{"formula": "scheelite-type lutetium orthovanadate", "sg": "I41/a, #88", "case": "+1% biaxial strain parallel to (110), zero out-of-plane strain", "xc": "DFT-r2SCAN", "frequency of the lowest Γ-point optical mode (negative values denote imaginary frequencies) [cm^-1]": 107.4, "average ε∞": 4.787, "polarization-averaged long-wavelength refractive index": 2.188}
{"formula": "InGaAl2P4", "sg": "P-42m", "xc": "DFT-r2SCAN", "frequency of the lowest Γ-point optical mode (negative values denote imaginary frequencies) [cm^-1]": 85.77, "average ε∞": 8.368, "orientation-averaged phonon thermal conductivity at room temperature [W/mK]": 34.73, "κ_lat ⊥ c at room temperature [W/mK]": 37.41, "lattice thermal conductivity parallel to c (300 K) [W/mK]": 29.37, "average lattice thermal conductivity of the isotopically pure crystal at room temperature [W/mK]": 35.13}
{"formula": "LaMnBiO6", "sg": "P312", "xc": "DFT-HSE06", "remark": "not the ground state", "frequency of the lowest Γ-point optical mode (negative values denote imaginary frequencies) [cm^-1]": 115.8}
{"formula": "AgAu5Sn2", "sg": "I4/mmm", "xc": "DFT-PBEsol", "frequency of the lowest Γ-point optical mode (negative values denote imaginary frequencies) [cm^-1]": 34.01}
{"formula": "monoclinic Ba2V3O9", "sg": "P21, #4", "case": "[001] axis strained uniaxially by +1.5%", "xc": "DFT-PBEsol", "frequency of the lowest Γ-point optical mode (negative values denote imaginary frequencies) [cm^-1]": 51.45}
{"formula": "hexagonal calcium oxide", "sg": "P63/mmc, #194", "xc": "DFT (LDA)", "frequency of the lowest Γ-point optical mode (negative values denote imaginary frequencies) [cm^-1]": 203.1}
{"formula": "orthorhombic TaW3", "sg": "Immm, #71", "case": "+2% biaxial strain parallel to (001)", "xc": "DFT-PBEsol", "frequency of the lowest Γ-point optical mode (negative values denote imaginary frequencies) [cm^-1]": 151.4}
{"formula": "cubic aluminum tantalate", "sg": "F-43m, #216", "case": "using the AlVO4 cell parameters", "xc": "PBEsol+U", "frequency of the lowest Γ-point optical mode (negative values denote imaginary frequencies) [cm^-1]": -208.3}
{"formula": "Ta2TiMo3", "sg": "P4/mmm", "xc": "PET-OMat-S (machine-learned potential)", "frequency of the lowest Γ-point optical mode (negative values denote imaginary frequencies) [cm^-1]": 57.99}
{"formula": "rhombohedral CrMo3Ru2", "sg": "R-3m, #166", "case": "-2.4% biaxial strain parallel to (11-20)", "xc": "MACE-MPA-0 (machine-learned potential)", "frequency of the lowest Γ-point optical mode (negative values denote imaginary frequencies) [cm^-1]": 71.45}
{"formula": "cubic aluminum phosphate", "sg": "F-43m, #216", "case": "using the AlVO4 cell parameters", "xc": "BLYP", "frequency of the lowest Γ-point optical mode (negative values denote imaginary frequencies) [cm^-1]": 185.9}
{"formula": "trigonal LaAu2InO4", "sg": "P-3m1, #164", "xc": "r²SCAN+D3(BJ)-ATM", "frequency of the lowest Γ-point optical mode (negative values denote imaginary frequencies) [cm^-1]": 18.88}